Calculated properties

cubic KF(100)/rhombohedral RbNdS₂(101̄1) heterojunction, coincidence cell 3 by r²SCAN+rVV10 with HSE06 band edges (remark: 4f levels left out) -> valence band offset (KF relative to RbNdS₂) -2.68 eV, conduction band offset (KF relative to RbNdS₂) 2.64 eV
F-43m GaAs(110) on Pm-3m SrZrO3(100), fit 3 by r²SCAN+rVV10 with HSE06 band edges -> valence band offset (GaAs relative to SrZrO₃) 2.53 eV, conduction band offset (GaAs relative to SrZrO₃) -1.01 eV
rhombohedral RbLuSe₂(101̄4)/orthorhombic CuSbS₂(001) heterojunction by r²SCAN+rVV10 with HSE06 band edges -> valence band offset (RbLuSe₂ relative to CuSbS₂) 0.772 eV, conduction band offset (RbLuSe₂ relative to CuSbS₂) 1.79 eV
tetragonal ZrO₂(001)/rhombohedral TeO₃(011̄2) heterojunction by r²SCAN+rVV10 with HSE06 band edges -> valence band offset (ZrO₂ relative to TeO₃) 1.09 eV, conduction band offset (ZrO₂ relative to TeO₃) 3.64 eV
cubic RbBr(110)/monoclinic La₂SiO₅(100) heterojunction, coincidence cell 2 by r²SCAN+rVV10 with HSE06 band edges -> valence band offset (RbBr relative to La₂SiO₅) 0.0154 eV, conduction band offset (RbBr relative to La₂SiO₅) -0.866 eV
cubic KMgF₃(110)/cubic BaSe(100) heterojunction by r²SCAN+rVV10 with HSE06 band edges -> valence band offset (KMgF₃ relative to BaSe) -5.56 eV, conduction band offset (KMgF₃ relative to BaSe) 1.57 eV
hexagonal BN(0001)/cubic ZnSe(110) heterojunction by r²SCAN+rVV10 with HSE06 band edges -> valence band offset (BN relative to ZnSe) -0.870 eV, conduction band offset (BN relative to ZnSe) 2.31 eV
Fm-3m LiCl(100) on P-421m BaTe3(001) by r²SCAN+rVV10 with HSE06 band edges -> valence band offset (LiCl relative to BaTe₃) -1.76 eV, conduction band offset (LiCl relative to BaTe₃) 4.75 eV
cubic SrO(100)/rhombohedral LiCoO₂(101̄4) heterojunction by r²SCAN+rVV10 with HSE06 band edges -> valence band offset (SrO relative to LiCoO₂) 0.473 eV, conduction band offset (SrO relative to LiCoO₂) 0.995 eV
Fm-3m NaCl(100) on P63/mmc MoS2(0001) by r²SCAN+rVV10 with HSE06 band edges -> valence band offset (NaCl relative to MoS₂) -1.76 eV, conduction band offset (NaCl relative to MoS₂) 3.48 eV
cubic LiBr(100)/tetragonal CaMoO₄(101) heterojunction, coincidence cell 3 by r²SCAN+rVV10 with HSE06 band edges -> valence band offset (LiBr relative to CaMoO₄) 0.589 eV, conduction band offset (LiBr relative to CaMoO₄) 1.90 eV
cubic RbI(100)/tetragonal Sr₄As₂O(001) heterojunction by r²SCAN+rVV10 with HSE06 band edges -> valence band offset (RbI relative to Sr₄As₂O) -2.59 eV, conduction band offset (RbI relative to Sr₄As₂O) 0.265 eV
P21/m ZrSe3(001) on P21/m HfSe3(001) by r²SCAN+rVV10 with HSE06 band edges -> valence band offset (ZrSe₃ relative to HfSe₃) -0.0183 eV, conduction band offset (ZrSe₃ relative to HfSe₃) 0.102 eV
Fm-3m SrF2(110) on I4/m Ba2CaWO6(001), fit 3 by r²SCAN+rVV10 with HSE06 band edges -> valence band offset (SrF₂ relative to Ba₂CaWO₆) -2.90 eV, conduction band offset (SrF₂ relative to Ba₂CaWO₆) 1.93 eV
tetragonal PbClF(001)/monoclinic As₂Te₃(100) heterojunction by r²SCAN+rVV10 with HSE06 band edges -> valence band offset (PbClF relative to As₂Te₃) -3.10 eV, conduction band offset (PbClF relative to As₂Te₃) 0.526 eV
C2/m HgCdO2(11-1) on P-1 Ca2V2O7(101), fit 3 by r²SCAN+rVV10 with HSE06 band edges -> valence band offset (HgCdO₂ relative to Ca₂V₂O₇) 1.11 eV, conduction band offset (HgCdO₂ relative to Ca₂V₂O₇) -1.55 eV